Computed values

At the r²SCAN+rVV10 level, the etch step (*O)3Si(NH2) + HCl(g) → (*O)2SiCl(NH2) + *OH (HCl breaking the Si-O back bond) on α-cristobalite SiO2(101) with 4.9 NH2 per nm² (simulation cell of 1.63 nm²) (remark: the surface is metastable, as it has a lower form; charges from the smooth valence density) shows an AIM atomic charge of the reacting O at the TS geometry of -1.51 e, an AIM atomic charge of the reacting Si at the TS geometry of 3.14 e, an AIM atomic charge of the reacting Cl at the TS geometry of -0.77 e and an AIM atomic charge of the reacting H at the TS geometry of 0.68 e.
At the r2SCAN level, Mo on In's site next to Zn on In's site in bixbyite In2O3 (space group Ia-3) (charge +2, on the In site with 6 O at 2.13 to 2.23 Å, atom: O with 1 Mo at 1.81 Å and 2 In at 2.38 Å, 1.8 Å from the defect) shows a ground-state Bader charge of O of -1.07 e and a Δq_Bader(O) relative to the pristine bulk of 0.22 e.
At the RPBE level, a Si dangling bond (backed by three O) near the interface of SiO2 on Si(001) (model 3) (3.6 Å into the amorphous SiO2 from interface 2, total charge 0, reaction: Si-H + NH3 → Si-NH2 + H2) (remark: one path at one site in one model; the reactants have a lower arrangement; not checked against measurements) shows an E_TS − E_IS of 1.21 eV.
According to LDA, Mg/W co-doped zinc-blende AlN (25% Mg and 8.33% W, as fractions of cation sites) (relaxed lattice parameters and positions (zero stress), one Al32Mg12W4N48 SQS, no configurational averaging) (remark: not checked against measurements) has an a lattice parameter of 4.453 Å.
At the PBEsol level, an ordered alloy with In on 1 of 16 Ge sites in Ge (space group Fd-3m) (neutral Ge15In cell of symmetry F-43m, in shear on (111) along [11-2], other stresses relaxed) (remark: not checked against measurements; earlier instabilities weren't tested) shows a theoretical shear strength at the first true-stress peak of 4.13 GPa, an engineering shear strain γ at the ideal shear strength of 24.5 % and a relative change in ideal shear strength τ_max vs. the pure host of -12.8 %.
According to RPBE//rev-vdW-DF2, dissociation of adsorbed MoBr4 into MoBr3* and Br* on Si-terminated MoSi2(112) (tetragonal phase) bearing 6.5 CH3 per nm² (in-plane cell area 1.24 nm²) (remark: the surface itself rearranges; the layer rearranges into a higher form than its reference, and a lower one may exist; an adsorbed state may be short-lived; the layer has a lower arrangement that the search missed; may include a further rebuilding of the surface; the reactant is unbound in this method, so this means little) has a forward barrier E_a,fwd, referenced to the adsorbed reactant of 3.13 eV.
According to RPBE, vacancy-mediated diffusion of substitutional S paired with a vacancy on the Ir sublattice along the Σ3 (112)[1-10] symmetric tilt boundary of CsCl-type IrAl (remark: not checked against measurements; a path might leave an antisite behind; a lower path may exist) has an energy barrier to migration along [11-1] of 4.27 eV, an excess migration barrier over bulk for the easiest direction of -0.62 eV and a migration barrier in the easiest direction minus the bulk's, plus the segregation energy of -1.48 eV.
According to HISS, a Re_{Cd} center in zinc-blende cadmium telluride (spin magnetic moments of 0 and 1 μB in charge states +1 and 0, respectively, metastable in charge state 0) (remark: a lower electronic state was found; such values missed their lab check) has a Franck–Condon relaxation energy in charge state +1 after a vertical transition from charge state 0 of 0.27 eV, a Huang–Rhys factor for lattice relaxation after the charge-state change 0 → +1, evaluated in charge state +1 of 26, an effective phonon energy ħΩ in charge state +1, along the +1/0 configuration coordinate of 10 meV, a Franck–Condon relaxation energy in charge state 0 after a vertical transition from charge state +1 of 0.27 eV, a Huang–Rhys factor for lattice relaxation after the charge-state change +1 → 0, evaluated in charge state 0 of 25 and an effective phonon energy ħΩ in charge state 0, along the +1/0 configuration coordinate of 10 meV.